compound & space group & theory & formation energy per atom [eV/atom] \\
\hline
NaLiCr$_{2}$S$_{4}$ & Imma, No. 74 & DFT-r2SCAN & -1.3 \\